Compound; Case; Functional; Remark; Effective correlation energy U (charge -1) [eV]
a Ga vacancy near the interface of SiO2 on the polar faces of Al0.25Ga0.75N; 5.8 Å into the Al0.25Ga0.75N from interface 1, the metal face, (0001), of Al0.25Ga0.75N against SiO2, at a site bonded to 4 N; HISS; "one site in one model; not converged with the cell's size; an unsure charge correction; a broken-symmetry spin state; the same calculation in HSE06 missed its lab check"; 0.62